Computed values

Compound & Space group & Functional & Formation enthalpy [eV atom⁻¹] \\
\hline
CuSeS & Pmn2₁, No. 31 & r²SCAN+rVV10 & -0.17 \\